BaC6F in P63/mmc / r²SCAN / bulk modulus: 142 GPa